Calculated properties

According to r2SCAN meta-GGA, Ru$_{4}$ZnAl$_{5}$ (space group P4/mmm, No. 123) has a product of resistivity and electron mean free path along the least favourable axis of 24.6 ×10⁻¹⁶ Ω m².